LaInGe2 (P-3m1) was studied in DFT (r2SCAN), where its formation energy equals -0.57 eV per atom. Hf4CB3 (P4/mmm) was studied in MACE-MPA-0 (machine-learned potential), where its shear modulus (Hill average) equals 101.5 GPa, its Young's modulus (Hill average) equals 259.6 GPa, its elastic constant C11 equals 322.8 GPa, its elastic constant C12 equals 180.0 GPa, its elastic constant C13 equals 77.33 GPa and its elastic constant C33 equals 439.8 GPa.